Calculated properties

- NaPu₂F₆ in I4/mmm: r2SCAN+U ħω_p 0.78 eV, rms band velocity at the Fermi level 0.74 ×10⁵ m/s, electrical resistivity times electron MFP 62.2 ×10⁻¹⁶ Ω m², plasma frequency along the direction where it is lowest 0.00 eV, maximum plasma frequency 0.96 eV, figure of merit ρλ along the optimal transport axis 41.5 ×10⁻¹⁶ Ω m²
- Sc5Rh6Sn in Immm: r2SCAN number of electrons in occupied 5p states per Sn atom 2.9, occupied Sn 5p band centre relative to EF -4.11 eV
- Li₃MnO₄ in Pmn2₁: r2SCAN+U average spin moment per Mn atom including induced moments 2 Bohr magnetons
- Cu₂CoSn₃S₈ in R3̄m: r2SCAN ρλ product along the least favorable axis 133 ×10⁻¹⁶ Ω m², current spin polarisation P 100 %
- SrEu₂SbI₃ in P4/mmm: r2SCAN+rVV10 nearest-neighbour bond length d(Eu–I) 3.27 angstrom, nearest-neighbour bond length d(Eu–Sb) 3.27 angstrom, nearest-neighbour bond length d(Sr–I) 3.27 angstrom
- Ca₂Pt₃O₈ in R3̄m: r2SCAN electron mass m* in the basal (ab) plane 1.8 mₑ, conduction-band effective mass along c 1.6 mₑ
- RbK3(TeO3)2 in P-3: r2SCAN band gap Eg neglecting spin-orbit coupling (r2SCAN) 3.89 eV
- CaMgSnO₄ in Imma: HSE06 calculated direct band gap 4.34 eV, calculated E_gap with SO coupling 4.22 eV, calculated Eg^dir (with SOC) 4.34 eV